First-principles data

According to DFT (PBEsol), hexagonal molybdenum monophosphide has a resistivity times mean free path, ρλ (in the basal plane) of 12.55 10⁻¹⁶ Ω m² and a resistivity times mean free path, ρλ (along c) of 9.042 10⁻¹⁶ Ω m². According to DFT (r2SCAN), La2InGaO6 in R-3 has a computed band gap of 4.06 eV. According to optB88-vdW, InSe in C2/m has a volume of 30.2 Å³/atom. At the DFT (PBEsol) level, ScAlN<sub>2</sub> in Pmc2<sub>1</sub> (+1.5% uniaxial deformation along [010]) shows a lattice constant a of 3.401 Å, a density of 3.564 g/cm³, a mean distance to the nearest neighbour of 1.945 Å and a shortest distance from Al to its first shell of neighbours of 1.880 Å.